DFT results

compound  system  method  remark  d(Mo–H) at the transition state for the bond being cleaved [angstrom]  H–H separation in the transition state for the incipient bond [angstrom]  rigid-slab imaginary frequency at the first-order saddle point, given as a positive number [cm⁻¹]  Bader charge on the adsorbate in the transition state (net) [e]  ZPE correction to Ea,fwd [eV]
reaction MoH2Cp2* + H* → MoHCp2* + H2* on Mo(110) precovered with 11.4 H per nm²  1.75 nm² cell  rev-vdW-DF2  the barrier may be far too high, as the path may not begin at the reactant's lowest pose  2.28  0.78  499  -0.61  -0.01